Simulation summary

| formula | symmetry | system | theory | remark | electron effective mass m* [m_e] |
|---|---|---|---|---|---|
| Rb2Cu2TiS4 | P42/mcm | +1% biaxial strain in the (001) plane, other dimensions held | PBEsol | - | 0.87 |
| ordered Cs2Rb0.5K0.5Sb | P-62m, hexagonal | - | PBEsol | doubtful: the gap is so narrow that the bands may be inverted | 0.15 |